Simulation summary

Within DFT-r2SCAN, an O atom (bonded to 3 Ga; to 1 In and 3 Ga without the defect; 2.89 Å from the defect) at an O vacancy (charge 0; the missing O was bonded to 3 Ga; nearest metals Ga at 1.5 Å, Ga at 1.6 Å, Ga at 2.1 Å, Ga at 3.3 Å and Ga at 3.4 Å) in a-In-Ga-O (cation ratio In:Ga = 1:5) (remark: not checked against measurements; a learned potential made the glass; with the core hole its sign may differ) is found to have an O 1s XPS binding energy shift (initial-state approximation) referenced to the mean of all O sites in the defect-free film of 0.14 eV and an initial-state oxygen 1s core-electron binding energy minus that of the same atom without the defect of -0.27 eV.
An O atom (bonded to 3 In; 2.98 Å from the defect) at interstitial H (charge -1; as H on metal; nearest metals Zn at 1.7 Å, In at 2.0 Å, Zn at 2.5 Å, In at 3.1 Å and In at 3.3 Å) in amorphous In-Zn oxide (In:Zn = 2:1) was studied in DFT-r2SCAN (remark: not checked against measurements; a learned potential made the glass; usually not the lowest form at this charge; includes a lasting rearrangement of the glass; without the cell's charged background, about 0.2 eV higher per unit of positive charge; with the core hole its sign may differ), where its O 1s XPS binding energy shift (initial-state approximation) referenced to the mean of all O sites in the defect-free film equals -0.14 eV and its initial-state oxygen 1s core-electron binding energy minus that of the same atom without the defect equals -0.09 eV.
Within DFT-r2SCAN, an O atom (bonded to 4 Zn; 3.56 Å from the defect) at an O vacancy with one H 2.6 Å away (charge +1; as H on metal; the missing O was bonded to 1 In and 3 Zn; the metals nearest to the vacant site are Zn at 2.4 Å, Zn at 2.6 Å, Zn at 2.7 Å, In at 2.9 Å and Zn at 3.1 Å) in amorphous In-Zn oxide (In:Zn = 1:5) (remark: not checked against measurements; a learned potential made the glass; includes a lasting rearrangement of the glass; without the cell's charged background, about 0.2 eV higher per unit of positive charge; with the core hole its sign may differ) is found to have an O 1s XPS binding energy shift (initial-state approximation) referenced to the mean of all O sites in the defect-free film of 0.01 eV and an initial-state oxygen 1s core-electron binding energy minus that of the same atom without the defect of 0.14 eV.
An O atom (bonded to 1 In and 2 Zn; 3.07 Å from the defect) at an O vacancy holding one H (charge -1; as H on metal; the missing O was bonded to 1 In and 2 Zn; nearest metals Zn at 1.7 Å, In at 1.9 Å, Zn at 2.0 Å, Zn at 3.1 Å and Zn at 3.4 Å) in amorphous In-Zn oxide (In:Zn = 1:1) was studied in DFT-r2SCAN (remark: not checked against measurements; a learned potential made the glass; it may ionize in a larger cell; metals trap two of the electrons, and in HSE06 such forms are almost never as stable as charge +1; without the cell's charged background, about 0.2 eV higher per unit of positive charge; with the core hole its sign may differ), where its O 1s XPS binding energy shift (initial-state approximation) referenced to the mean of all O sites in the defect-free film equals 0.04 eV and its initial-state oxygen 1s core-electron binding energy minus that of the same atom without the defect equals 0.08 eV.
Within DFT-r2SCAN, an O atom (bonded to 2 Ga and 1 Zn; 3.88 Å from the defect) at interstitial H (charge +1; as a hydroxyl; nearest metals Ga at 2.4 Å, Ga at 2.5 Å, Ga at 2.7 Å, Ga at 3.1 Å and Ga at 3.4 Å) in a-Ga-Zn-O (cation ratio Ga:Zn = 5:1) (remark: not checked against measurements; a learned potential made the glass; includes a lasting rearrangement of the glass; without the cell's charged background, about 0.2 eV higher per unit of positive charge; with the core hole its sign may differ) is found to have an O 1s XPS binding energy shift (initial-state approximation) referenced to the mean of all O sites in the defect-free film of 0.13 eV and an initial-state oxygen 1s core-electron binding energy minus that of the same atom without the defect of 0.09 eV.
An O atom (bonded to 1 In and 3 Zn; 2.78 Å from the defect) at interstitial H (charge +1; as a hydroxyl; nearest metals Zn at 2.4 Å, Zn at 2.5 Å, In at 2.6 Å, In at 2.9 Å and Zn at 2.9 Å) in a-In-Zn-O (cation ratio In:Zn = 1:3) was studied in DFT-r2SCAN (remark: not checked against measurements; a learned potential made the glass; includes a lasting rearrangement of the glass; without the cell's charged background, about 0.2 eV higher per unit of positive charge; with the core hole its sign may differ), where its O 1s XPS binding energy shift (initial-state approximation) referenced to the mean of all O sites in the defect-free film equals -0.10 eV and its initial-state oxygen 1s core-electron binding energy minus that of the same atom without the defect equals -0.02 eV.
An O atom (bonded to 2 In and 1 Ga; 3.68 Å from the defect) at an O vacancy with one H 3.0 Å away (charge +1; as H on metal; the missing O was bonded to 2 In and 2 Ga; the metals nearest to the vacant site are In at 2.2 Å, Ga at 2.4 Å, Ga at 2.4 Å, In at 2.8 Å and Ga at 3.4 Å) in amorphous In-Ga oxide (In:Ga = 1:1) was studied in DFT-r2SCAN (remark: not checked against measurements; a learned potential made the glass; without the cell's charged background, about 0.2 eV higher per unit of positive charge; with the core hole its sign may differ), where its O 1s XPS binding energy shift (initial-state approximation) referenced to the mean of all O sites in the defect-free film equals -0.29 eV and its initial-state oxygen 1s core-electron binding energy minus that of the same atom without the defect equals -0.07 eV.
Within DFT-r2SCAN, an O atom (bonded to 1 In and 3 Zn; to 1 In and 4 Zn without the defect; 3.54 Å from the defect) at an O vacancy holding one H (charge +1; as H on metal; the missing O was bonded to 4 Zn; nearest metals Zn at 1.9 Å, Zn at 1.9 Å, Zn at 2.4 Å, Zn at 3.1 Å and Zn at 3.2 Å) in a-In-Zn-O (cation ratio In:Zn = 1:2) (remark: not checked against measurements; a learned potential made the glass; without the cell's charged background, about 0.2 eV higher per unit of positive charge; with the core hole its sign may differ) is found to have an O 1s XPS binding energy shift (initial-state approximation) referenced to the mean of all O sites in the defect-free film of 0.07 eV and an initial-state oxygen 1s core-electron binding energy minus that of the same atom without the defect of -0.07 eV.
Within DFT-r2SCAN, an O atom (bonded to 2 In and 2 Zn; to 2 In and 1 Zn without the defect; 3.49 Å from the defect) at interstitial H (charge -1; as a hydroxyl; nearest metals Zn at 2.7 Å, In at 2.7 Å, In at 3.1 Å, Zn at 3.2 Å and Ga at 3.3 Å) in amorphous In-Ga-Zn-O (In:Ga:Zn = 1:4:1) (remark: not checked against measurements; a learned potential made the glass; metals trap two of the electrons, and in HSE06 such forms are almost never as stable as charge +1; without the cell's charged background, about 0.2 eV higher per unit of positive charge; with the core hole its sign may differ) is found to have an O 1s XPS binding energy shift (initial-state approximation) referenced to the mean of all O sites in the defect-free film of -0.26 eV and an initial-state oxygen 1s core-electron binding energy minus that of the same atom without the defect of 0.14 eV.
An O atom (bonded to 2 In and 1 Ga; to 2 In and 2 Ga without the defect; 3.04 Å from the defect) at interstitial H (charge +1; as a hydroxyl; nearest metals In at 2.6 Å, In at 2.7 Å, In at 2.7 Å, Zn at 2.9 Å and Ga at 2.9 Å) in amorphous In-Ga-Zn-O (In:Ga:Zn = 5:1:6) was studied in DFT-r2SCAN (remark: not checked against measurements; a learned potential made the glass; includes a lasting rearrangement of the glass; without the cell's charged background, about 0.2 eV higher per unit of positive charge; with the core hole its sign may differ), where its O 1s XPS binding energy shift (initial-state approximation) referenced to the mean of all O sites in the defect-free film equals 0.06 eV and its initial-state oxygen 1s core-electron binding energy minus that of the same atom without the defect equals -0.87 eV.
An O atom (of a hydroxyl; neighbours Ga at 1.91 Å (which has 3 O), Zn at 1.98 Å (4 O); H at 0.966 Å; 0.97 Å from the defect) at interstitial H (charge -1; as a hydroxyl; nearest metals Zn at 2.3 Å, Ga at 2.5 Å, Ga at 3.1 Å, Zn at 3.4 Å and Ga at 3.4 Å) in a-Ga-Zn-O (cation ratio Ga:Zn = 2:1) was studied in DFT-r2SCAN (remark: not checked against measurements; a learned potential made the glass; metals trap two of the electrons; without the cell's charged background, about 0.2 eV higher per unit of positive charge; with the core hole its sign may differ), where its O 1s XPS binding energy shift (initial-state approximation) referenced to the mean of all O sites in the defect-free film equals -0.35 eV and its initial-state oxygen 1s core-electron binding energy minus that of the same atom without the defect equals 0.29 eV.
An O atom (bonded to 3 In; to 3 In and 1 Zn without the defect; 2.60 Å from the defect) at an O vacancy (charge +2; the missing O was bonded to 3 In and 1 Ga; nearest metals In at 2.2 Å, In at 2.3 Å, In at 2.5 Å, Ga at 2.6 Å and Ga at 3.1 Å) in amorphous In-Ga-Zn-O (In:Ga:Zn = 2:1:3) was studied in DFT-r2SCAN (remark: not checked against measurements; a learned potential made the glass; without the cell's charged background, about 0.2 eV higher per unit of positive charge; with the core hole its sign may differ), where its O 1s XPS binding energy shift (initial-state approximation) referenced to the mean of all O sites in the defect-free film equals -0.61 eV and its initial-state oxygen 1s core-electron binding energy minus that of the same atom without the defect equals -0.12 eV.
Within DFT-r2SCAN, an O atom (bonded to 1 In and 3 Ga; 3.82 Å from the defect) at interstitial H (charge +1; as a hydroxyl; nearest metals Ga at 2.4 Å, In at 2.6 Å, Ga at 3.1 Å, Ga at 3.2 Å and In at 3.2 Å) in amorphous In-Ga oxide (In:Ga = 1:2) (remark: not checked against measurements; a learned potential made the glass; includes a lasting rearrangement of the glass; without the cell's charged background, about 0.2 eV higher per unit of positive charge; with the core hole its sign may differ) is found to have an O 1s XPS binding energy shift (initial-state approximation) referenced to the mean of all O sites in the defect-free film of 0.15 eV and an initial-state oxygen 1s core-electron binding energy minus that of the same atom without the defect of 0.21 eV.
Within DFT-r2SCAN, an O atom (bonded to 3 In; 2.54 Å from the defect) at interstitial H (charge -1; as a hydroxyl; nearest metals In at 2.7 Å, In at 2.8 Å, In at 2.8 Å, In at 3.0 Å and In at 3.0 Å) in amorphous In-Ga-Zn-O (In:Ga:Zn = 10:1:1) (remark: not checked against measurements; a learned potential made the glass; metals trap two of the electrons, and in HSE06 such forms are almost never as stable as charge +1; includes a lasting rearrangement of the glass; without the cell's charged background, about 0.2 eV higher per unit of positive charge; with the core hole its sign may differ) is found to have an O 1s XPS binding energy shift (initial-state approximation) referenced to the mean of all O sites in the defect-free film of -0.63 eV and an initial-state oxygen 1s core-electron binding energy minus that of the same atom without the defect of -0.05 eV.
An O atom (bonded to 4 Zn; 3.20 Å from the defect) at an O vacancy with one H 4.0 Å away (charge -1; as H on metal; the missing O was bonded to 2 Ga and 2 Zn; the metals nearest to the vacant site are Ga at 1.3 Å, Zn at 1.8 Å, Zn at 2.1 Å, Zn at 3.2 Å and Zn at 3.4 Å) in amorphous Ga-Zn oxide (Ga:Zn = 1:1) was studied in DFT-r2SCAN (remark: not checked against measurements; a learned potential made the glass; metals trap two of the electrons; without the cell's charged background, about 0.2 eV higher per unit of positive charge; with the core hole its sign may differ), where its O 1s XPS binding energy shift (initial-state approximation) referenced to the mean of all O sites in the defect-free film equals -0.26 eV and its initial-state oxygen 1s core-electron binding energy minus that of the same atom without the defect equals 0.06 eV.
An O atom (bonded to 2 Ga and 1 Zn; 2.65 Å from the defect) at an O vacancy (charge +2; the missing O was bonded to 2 In, 1 Ga and 1 Zn; nearest metals In at 2.3 Å, In at 2.5 Å, Ga at 2.5 Å, Zn at 2.5 Å and In at 3.3 Å) in amorphous In-Ga-Zn-O (In:Ga:Zn = 1:2:1) was studied in DFT-r2SCAN (remark: not checked against measurements; a learned potential made the glass; without the cell's charged background, about 0.2 eV higher per unit of positive charge; with the core hole its sign may differ), where its O 1s XPS binding energy shift (initial-state approximation) referenced to the mean of all O sites in the defect-free film equals 0.55 eV and its initial-state oxygen 1s core-electron binding energy minus that of the same atom without the defect equals 0.67 eV.